Simulation summary

Calculations on the intermediate in the aqueous cleavage of the Si-O bond of Si(CH3)2F-OSiH3 (a cluster model of a low-k organosilicate) by OH⁻ (3 further explicit waters, etchant at 1 mol/L, associative path; at this point: adduct) with ωB97M-V/SMD//B3LYP-D4 yield a WBI of the Si–O bond to the leaving group of 0.47, a central Si atomic charge (IAO) of 1.69 e and a q_IAO(leaving O) of -1.03 e.

With ωB97M-V/SMD//B3LYP-D4, we obtain for the first intermediate in the aqueous cleavage of the Si-O bond of Si(OH)3-OSi(OH)3 (a cluster model of SiO2) by HF with HCl (3 further explicit waters, etchant at 1 mol/L, its parts already together, associative path; at this point: adduct) a WBI of the Si–O bond to the leaving group of 0.56, a central Si atomic charge (IAO) of 1.93 e, a q_IAO(leaving O) of -1.04 e and a Wiberg bond order (WBO) of the new silicon–fluorine bond of 0.48.